First-principles data

InGaO3 [Cm]; HSE06@PBE; calculated widest band gap in the vicinity of the Fermi level: 2.990 eV; calculated occupied-unoccupied gap: 2.990 eV; vs expt.: InGaO3 (β-Ga2O3 type, C2/m): band gap = 3.3 eV (approximate)
anatase (TiO$_2$), (110)-oriented surface, 4.0 Å film; DFT-LDA; mean NN distance: 1.816 Å; film thickness (nucleus to nucleus): 2.776 Å; closest atom–atom distance: 1.779 Å
(11$\bar{2}$0)-oriented ordered Si$_{0.5}$Ge$_{0.25}$Sn$_{0.25}$ surface [No. 160], 6.1 Å film, hydrogen-capped; DFT (PBEsol); ionization potential (IP): 4.72 eV
(001)-oriented 3C-Ag surface, 8.0 Å film; DFT (PBEsol); workfunction: 4.36 eV; vs expt.: work function = 4.64 eV (fcc, single crystal, (001) face)